Calculated properties

Ag2SnGeBr6 in R3 by r2SCAN+rVV10 => energy above the convex hull 37 meV per atom, cohesive energy of the solid 2.83 eV per atom, theoretical density 4.86 g/cm^3, ΔHf (incl. SOC) -0.549 eV per atom
PtRuNiU in Pmmm, No. 47 by DFT (r2SCAN) => first-neighbor distance r(Ni–Pt) 2.72 Å, first-neighbor distance r(U–Ru) 2.72 Å
Ta4Ir5Al in Pmmm by DFT (r2SCAN) => imaginary part of the dielectric constant due to interband transitions at 0.5 eV 57, imaginary part of the dielectric constant due to interband transitions at 0.75 eV 44, imaginary part of the dielectric constant due to interband transitions at 1 eV 26, imaginary part of the dielectric constant due to interband transitions at 1.25 eV 13, imaginary part of the dielectric constant due to interband transitions at 1.5 eV 12, imaginary part of the dielectric constant due to interband transitions at 2 eV 19
In7Sn5Bi in Cm by DFT (r2SCAN) => formation enthalpy 0.1 eV per atom
Pd5Zr4Mg in P4/mmm, No. 123 by DFT (r2SCAN) => mean atoms-in-molecules (AIM) basin volume for Mg 5.9 Å³, mean atoms-in-molecules (AIM) basin volume for Zr 14.4 Å³, mean atoms-in-molecules (AIM) basin volume for Pd 23.5 Å³
Cu2Se3 in Fdd2, No. 43 by DFT (r2SCAN) => average Cu Bader charge 0.52 e, average Se Bader charge -0.35 e
Ga4Rh2Ba3 in C2/m, No. 12 by DFT (r2SCAN) => plasma energy 2.57 eV, rms band velocity at the Fermi level 3.24 ×10⁵ m/s, figure of merit ρ0λ 26.3 ×10⁻¹⁶ Ω m², lowest Drude plasma frequency 1.85 eV, largest principal value of ωp 3.06 eV, ρλ product along the best axis 19.4 ×10⁻¹⁶ Ω m²
AgRbSbCl6 in P312, No. 149 by r2SCAN+rVV10 => size of the spin moment per antimony atom with spin-orbit interaction included 0.19 μ_B
CuH10C10P2O2I in C2, No. 5 by r2SCAN+rVV10 => C11 19.9 GPa, C12 10.2 GPa, C13 9.4 GPa, C22 17.0 GPa, C23 9.6 GPa, C33 19.4 GPa
Pd7MgAs2Te2 in I4/mmm, No. 139 by DFT (r2SCAN) => imaginary part of the dielectric constant due to interband transitions at 0.5 eV 81, imaginary part of the dielectric constant due to interband transitions at 0.75 eV 43, imaginary part of the dielectric constant due to interband transitions at 1 eV 44, imaginary part of the dielectric constant due to interband transitions at 1.25 eV 40, imaginary part of the dielectric constant due to interband transitions at 1.5 eV 28, imaginary part of the dielectric constant due to interband transitions at 2 eV 21
Ga5Ag3Ba2 in Ibam, No. 72 by DFT (r2SCAN) => formation enthalpy -0.4 eV per atom
InNaF4 in P31, No. 144 by DFT (r2SCAN) => C11 95.8 GPa, C12 35.4 GPa, C13 40.7 GPa, C33 87.7 GPa, C44 31.7 GPa, C14 -1.2 GPa